HfAl4MgN6 (Cm) | r2SCAN, of the electrons alone, at long wavelengths | linear birefringence: 0.073 | optical refractive index: 2.167
Nd2La4O9 (C2/m) | r2SCAN meta-GGA | shear elastic modulus: 45 GPa | Young's modulus E: 120 GPa
MgAs2Te2Se2 (R-3m) | vdW-DF-cx | atomic volume: 24.9 Å^3/atom
GeSi3C4 (010) (Pmc21) | r2SCAN meta-GGA | IP: 5.49 eV
antifluorite dirhodium phosphide (331) | r2SCAN meta-GGA | surface energy per unit area: 1.89 J m-2
LiYSi (P63/mmc), (10-13) surface | DFT (PBEsol) | E_vac − EF: 3.01 eV
Li2PdH4 (I4/mmm) | r2SCAN+rVV10 | atomic volume: 9.2 Å^3/atom
GaBiO4 (311) (Cmmm) | r2SCAN meta-GGA | surface energy per unit area: 0.64 J m-2
Cu2ZnO4 (I41/amd) | r2SCAN+U | atomic volume: 10.9 Å^3/atom
TiLi2S3 (R-3) | r2SCAN meta-GGA | magnetic moment per atom: 0.00 μB per atom
BPH4 (001) (Pmmn) | r2SCAN+rVV10 | surface energy per unit area: 0.13 J m-2
Sn7In2AuIr8Ta9 (I-4m2) | r2SCAN meta-GGA | magnetic moment per atom: 0.00 μB per atom
W2Na3O7 (Cmc21) | r2SCAN+rVV10 | reflectance contrast between polarisations at 633 nm: 15 points
RuAs4 (P21/c) | HSE06 hybrid DFT | computed band-gap energy: 0.72 eV
Ta3Al5La2Sr6O24 (R-3m) | r2SCAN with the gap of HSE06, with independent particles | highest principal refractive index n_max (λ → ∞): 1.98 | single-oscillator energy E0: 10.1 eV
CdIn2PbP4 (I-4), (121) surface | r2SCAN+rVV10 | surface energy per unit area: 0.75 J m-2
Ga2MnGeN4 (I-42m), temperature: 300 | Boltzmann equation in r2SCAN+rVV10 | average phonon broadening relative to mode frequency at 300 K from the BTE with the r2SCAN functional: 0.41 % | relative coherence contribution to the lattice thermal conductivity at 300 K (BTE, r2SCAN): 0.22 %
La9Ce3N13 (R3) | r2SCAN meta-GGA | atomic volume: 18.6 Å^3/atom
ScHgCsSe3 (P21/m) | HSEsol | static dielectric constant ε0: 15.8
VPtO4 (C2/m) | Boltzmann equation in r2SCAN+U | coherence fraction κC/κL at 300 K (r2SCAN+U, BTE): 0.79 % | lattice thermal conductivity anisotropy κ_max/κ_min at 300 K (r2SCAN+U, BTE): 2.58 | lattice thermal conductivity along the least conductive direction at 300 K (BTE, r2SCAN+U): 10.16 W/(m K) | mean fractional linewidth ⟨Γ/ω⟩ at T = 300 K from the r2SCAN+U phonon Boltzmann equation: 0.77 % | average lattice thermal conductivity at 300 K (r2SCAN+U): 16.7 W/(m K)
Be6NiCo (P4/mmm) | r2SCAN meta-GGA | magnetic moment per atom: 0.00 μB per atom
Ga2PdTe4 (I4/m), temperature: 600, bands: hse06, carriers: electrons, doping: 19 | phonons at Γ and the response to a field (r2SCAN) | εs (AMSET input): 13.6 | effective energy of the polar optical phonons: 22 meV
Au4Pd5Sm (Cmmm) | r2SCAN meta-GGA | crystallographic density Dx: 14.27 g/cm3 | formation energy with respect to competing phases: 45 meV per atom | DOS at the Fermi level: 0.28 per eV per atom
Tc2ZrSc (Fm-3m) | DFT (PBEsol) | atomic volume: 16.7 Å^3/atom
ThPt2S4 (I41/a) | r2SCAN meta-GGA | ΔHf: -1.23 eV per atom
Pa3InN6 (Ia-3) | r2SCANh | ΔHf: -1.50 eV per atom
Sr3InAs3 (Pnma), (001) surface | r2SCAN+rVV10 | surface energy per unit area: 0.65 J m-2
Be3CuBS5 (C2221) | r2SCAN meta-GGA | computed band-gap energy: 2.52 eV
Ho6WO12 (R-3) | HSE06 hybrid DFT (remark: 4f levels left out) | computed direct gap Eg^dir: 4.55 eV
WCuBa2O6 (I4/mmm) | r2SCAN+U | shear elastic modulus: 64 GPa | Young's modulus E: 166 GPa
MoNb2Se (P4/nmm) | anisotropic Eliashberg theory in PBEsol | Tc (aniso. Eliashberg): 8.0 K
CsHgAlTe3 (C2/c) | HSE06 hybrid DFT | computed direct gap Eg^dir: 2.06 eV